Au2 In1 La1 Zn2 [C2/m]
functional: HSE06
Debye temperature (elastic): 202.7 K

Zr2CoZn [P4/mmm]
functional: HSE06
remark: not the ground state; doubtful
density of states within about 0.2 eV of the Fermi energy: 0.538 states/eV per atom
mean magnitude of the group velocity on the Fermi surface: 3.848 10⁵ m/s
C11: 195.3 GPa
C12: 116.2 GPa
C13: 100.9 GPa
C33: 176.3 GPa

N [C2221], at 2 GPa
functional: r²SCAN+D3(BJ)
onset energy of strong light absorption (abs. coeff. 10/μm): 8.118 eV
R(589 nm): 4.130 %
589 nm refractive index: 1.510
optical constant k at λ = 589 nm: 0.000
193 nm refractive index: 1.690
optical constant k at λ = 193 nm: 0.000
experimental value: N2 (solid) at ambient pressure: refractive index = 1.22 (at 488 nm, 60 K)

C5 Cr1 Mo2 W2 [Amm2], -1.5% (001) biaxial strain
functional: PBEsol
density of states within about 0.2 eV of the Fermi energy: 0.205 states/eV per atom
elastic strain energy: 12.00 meV atom⁻¹
half-trace of the in-plane stress tensor (compression negative): -13.35 GPa

LaPtPdIn2 [P4/nmm], +0.75% shear strain between [110] and [001]
functional: PBEsol
elastic strain energy: 0.119 meV atom⁻¹
tangential stress: 0.214 GPa

K2BaTa2O7 [I4/mmm], on the lattice of K2SrTa2O7
functional: LDA
me*: 0.41 m₀

ε-tantalum mononitride [P-62m]
functional: TM
remark: doubtful: the average over energy may be far from the value at the Fermi level itself, and can even change the other way
density of states within about 0.2 eV of the Fermi energy: 0.095 states/eV per atom

RhCo3Ni2Ga6 [I4/mmm]
functional: HISS
calculated band-gap energy: 0.00 eV

Cs1 F5 Fr1 Mn1 [Pmmm]
functional: HSE06
bulk modulus K: 21 GPa

Cu2 Fe2 O5 S2 Sr3 [I4/mmm], -1% (001) biaxial strain
functional: r²SCAN
lattice parameter a: 3.874 Å
c: 26.73 Å
mass density: 5.346 g/cm3
mean nearest-neighbour (NN) spacing: 2.209 Å
shortest Cu–neighbor distance in the first coordination shell: 2.396 Å
longest Cu bond length in the first coordination shell: 2.396 Å

ordered Hf2Te2.5S0.5 [C2/m]
functional: PET-MAD-S 1.6 (machine-learned potential)
E_f: -1.01 eV atom⁻¹

Al2 Cu1 Mn1 Pt2 Ti2 [P-4m2]
functional: HSE06
volume per atom: 13.9 Å³ per atom

Al1 Cd1 Y1 [P63/mmc]
functional: PET-OMat-S (machine-learned potential)
C44: 49.30 GPa
polycrystalline Poisson's ratio ν (Hill average): 0.218
longitudinal wave velocity of the polycrystalline aggregate: 4.763 km/s
S-wave velocity of the polycrystalline material: 2.861 km/s
Debye temperature (elastic): 331.5 K

F6 Ge1 Ir1 [P-3]
functional: r²SCAN
E_f: -1.91 eV atom⁻¹

C6H2B2Cl2O4 [P-1], at 4 GPa
functional: HSE06+D3
calculated lowest direct bandgap: 4.410 eV

ordered ZrW0.5Mo0.5 [P4mm]
functional: WC
volume per atom: 18.5 Å³ per atom

O1 Pu1 [R-3m], +0.8% [1-100] uniaxial strain
functional: PBEsol
net magnetization: 0.00 μB per atom

Cl5 Li2 Tl1 [I4mm]
functional: HSE06
remark: doubtful: two programs disagree under PBEsol
volume per atom: 39.3 Å³ per atom

Al6 B1 N8 Y1 [P3m1]
functional: rev-vdW-DF2
remark: doubtful: it includes the strain energy of another functional's geometry
E_f: -1.32 eV atom⁻¹

BaCaP [P4/nmm]
functional: r²SCAN
volume per atom: 30.2 Å³ per atom

VNi2Si3 [Fmmm]
functional: v2-sregTM
net magnetization: 0.15 μB per atom

Ir1 Sn2 [Fm-3m]
functional: HSE06
calculated band-gap energy: 0.00 eV
experimental value: band gap = 0 eV (a metal, no gap)

Al4 Au3 Ru1 [P4/mmm]
functional: PBEsol+DMFT
largest persistent d-electron local moment in the paramagnet: 0.189 Bohr magnetons
maximum instantaneous local moment of a d shell: 1.375 Bohr magnetons
quasiparticle mass renormalization: 1.127

D022 VPt3 [I4/mmm], -3% strain along [001], no Poisson relaxation
functional: r²SCAN
mean nearest-neighbour (NN) spacing: 2.723 Å
shortest Pt–neighbor distance in the first coordination shell: 2.723 Å
longest Pt bond length in the first coordination shell: 2.732 Å

As1 Ga5 N2 P2 [C2], ordered C2 structure
functional: r²SCAN
me*: 0.11 m₀

La1 O4 Sr1 V1 [Cmmm]
functional: BLYP
remark: doubtful: it includes the strain energy of another functional's geometry
E_f: -3.12 eV atom⁻¹

Sb2Se2Te [R-3m], -1% uniaxial strain along [0001]
functional: HSE06+D3
lattice parameter a: 4.095 Å
c: 29.40 Å
mass density: 6.172 g/cm3
mean nearest-neighbour (NN) spacing: 2.857 Å
shortest Te–neighbor distance in the first coordination shell: 3.124 Å
longest Te bond length in the first coordination shell: 3.124 Å
experimental value: unstrained Sb2Se2Te (tetradymite type, R-3m): a = 4.105 Å

Ge2SnSSe2 [C2]
functional: LDA
calculated band-gap energy: 0.00 eV

Co2 Si2 Ta1 [I4/mmm], +2.4% (100) biaxial strain
functional: PET-OMat-S (machine-learned potential)
elastic strain energy: 13.17 meV atom⁻¹
half-trace of the in-plane stress tensor (compression negative): 6.768 GPa

ordered Tl2S2.5Te0.5 [I4/m]
functional: SevenNet-l3i5 (machine-learned potential)
remark: without LO-TO splitting
ω_max(Γ): 200 cm^-1

Cu2 O5 Se2 Sr3 Y2 [I4/mmm], with the lattice vectors of Sr3Sc2Cu2O5Se2
functional: PBEsol
hole effective mass mh* harmonically averaged over directions: 0.697 m₀

Au3 Sb1 Sr4 [I4/mmm]
functional: r²SCAN
volume per atom: 29.2 Å³ per atom